Calculated properties

BeGeN2 (space group Pmc21), carriers: holes by PBEsol, with the gap widened to HSE06's → ion-clamped dielectric constant (Eg increased to the HSE06 value) 4.6, static relative permittivity εr with the bandgap opened to match HSE06 8.8
palladium dioxide (PdO₂) (space group Fd-3m, No. 227), carriers: electrons by PBEsol, with the gap widened to HSE06's → ion-clamped dielectric constant (Eg increased to the HSE06 value) 6.2, static relative permittivity εr with the bandgap opened to match HSE06 8.9
S₂TlTm (space group R-3m, No. 166) by PBEsol, with the gap widened to HSE06's (remark: 4f levels left out) → ion-clamped dielectric constant (Eg increased to the HSE06 value) 6.8, static relative permittivity εr with the bandgap opened to match HSE06 26.8
AuBa₂Bi (space group Fm-3m, No. 225), carriers: electrons by PBEsol, with the gap widened to HSE06's → ion-clamped dielectric constant (Eg increased to the HSE06 value) 19.8, static relative permittivity εr with the bandgap opened to match HSE06 35.4
B1 strontium telluride, carriers: holes by PBEsol, with the gap widened to HSE06's → ion-clamped dielectric constant (Eg increased to the HSE06 value) 5.3, static relative permittivity εr with the bandgap opened to match HSE06 11.6
SSeSi (space group Pmmn, No. 59), carriers: electrons by PBEsol, with the gap widened to HSE06's → ion-clamped dielectric constant (Eg increased to the HSE06 value) 5.5, static relative permittivity εr with the bandgap opened to match HSE06 8.0
tetragonal germanium oxide, carriers: electrons by PBEsol, with the gap widened to HSE06's → ion-clamped dielectric constant (Eg increased to the HSE06 value) 3.9, static relative permittivity εr with the bandgap opened to match HSE06 14.0